DFT results

| crystal | case | functional | remark | result |
|---|---|---|---|---|
| SiO2 on Si(110) | Si atom (bonded to 4 Si at 2.33 to 2.38 Å; 3.8 Å from the defect's centre; 8.5 Å into the Si from the interface) at a Si vacancy (charge -1; spin moment 1 μB; 6.7 Å into the Si from the interface) in a stack | PBEsol ΔSCF on HSE06 geometries | atoms' shifts narrowly missed their lab check; one small model of the interface; the frozen core made Si's shifts 12% too large in test molecules | initial-state part of ΔEB(Si 2p) w.r.t. the mean EB of interior sites in the Si with the defect absent -0.36 eV; final-state contribution to the Si 2p core-level shift relative to the mean line inside defect-free Si -0.04 eV |
| diamond cubic elemental silicon | vacancy–Ge complex (V_Si–Ge_Si), charge 0, atom: Si with 4 Si at 2.36 to 3.02 Å, 2.1 Å from the defect | r2SCAN ΔSCF | such values missed their lab check; the ground state's spin is unsure; one k-point can split like atoms by about 0.3 eV; the frozen core may make Si's shifts 10 to 20% too large | initial-state contribution to the Si 2p core-level shift relative to the perfect crystal 0.53 eV |